Simulation summary

Task: estimate the rev-vdW-DF2 result for the (10-11) surface of Pt3Ag2 (R-3m) (9.6 Å film).
Answer: mean density of states in a window of roughly ±0.2 eV centred on EF 0.992 states/eV per atom